## reaction WOF4(g) + SiH(CH3)3(g) → W(s) + SiF4(g) + CO(g) + H2(g) + 2 CH4(g)
optB88-vdW//rev-vdW-DF2 results
remark: this method missed its lab check, putting depositions too far uphill
reaction energy (electronic): -0.89 eV
ΔG at 200 °C with each gas at 1 bar: -2.76 eV
ΔG at 300 °C with each gas at 1 bar: -3.11 eV
ΔG at 400 °C with each gas at 1 bar: -3.45 eV